Simulation summary

According to rev-vdW-DF2, hexagonal MoTaC2 (P6_3/mmc) has an electronic density of states near the Fermi level (within about 0.2 eV) of 0.466 states/eV per atom.
According to r2SCAN, CsP3 (I4/mcm) has a minimum optical phonon frequency ω_min at the Γ point (imaginary modes negative) of 18.07 cm⁻¹, a mean high-frequency relative permittivity of 4.129 and a polarization-averaged long-wavelength refractive index of 2.032.
According to optB88-vdW, cubic MnFe5 (F-43m) (at 5 gigapascals) has a V/N of 11.7 Å³/atom.
At the r2SCAN level, tetragonal SrAg2GeSi (I4mm) shows a room-temperature resistivity of 11.4 μΩ cm.
According to r2SCAN, cubic CuPtAgAl (F-43m) has an electronic density of states near the Fermi level (within about 0.2 eV) of 0.294 states/eV per atom and a ⟨v_F⟩ of 11.43 10⁵ m/s.
At the LDA level, monoclinic CsTaOCl4 (C2) shows a theoretical bandgap of 2.95 eV.
At the rVV10 level, monoclinic MoTlOCl4 (C2) ((100) in-plane biaxial strain of -1.5%) shows a net spin moment of 0.14 μB/atom.
At the HSE06 level, tetragonal LuScCu2O2Se2 (P4mm) shows a V/N of 15.4 Å³/atom.